Crystal, Functional, Remark, ΔrE for separately adsorbed species [eV]
reaction Al(CH3CH(CH2)CH3)3* → Al(CH3CH(CH2)CH3)2* + CH3CH(CH2)CH3* on Al-terminated NiAl(100), RPBE//rev-vdW-DF2, this method puts whole depositions too far uphill, -1.28